First-principles data

Ge3Si2C (P3m1), -1.5% biaxial strain in the (0001) plane by MACE-MPA-0 (machine-learned potential) -> volume 18.0 Å³ per atom
CdZnSi2O6 (R3) by MACE-MPA-0 (machine-learned potential) -> lowest optical phonon at the zone centre (negative if imaginary) 82.87 cm⁻¹
HfSi2O6 (C222) by DFT (r2SCAN) -> calculated band gap 5.46 eV
cadmium diarsenide (CdAs2) (I4_122), +1% biaxial strain in the (001) plane by DFT (PBEsol) -> calculated band gap 0.23 eV [expt.: unstrained CdAs2 (I4122): band gap 1.0 eV (approximate value, crystalline)]
Co2ZnO3 (C2/m), spins ferromagnetic by DFT (PBE) -> net magnetic moment 1.00 μB per atom
ordered Ge0.5Si2.5N4 (Pm), -2% biaxial strain in the (010) plane by GFN1-xTB (tight binding) -> mean electron effective mass 0.82 electron masses
magnesium metasilicate (MgSiO3) (C2/m) by MACE-MPA-0 (machine-learned potential) -> bulk modulus 124 GPa [expt.: MgSiO3 (akimotoite): bulk modulus 212 GPa (adiabatic)]
HfZrTiN3 (P3m1), +1% uniaxial strain along [0001] by PET-MAD-S 1.6 (machine-learned potential) -> energy relative to the unstrained cell 0.962 meV/atom, uniaxial stress, positive in tension 2.753 GPa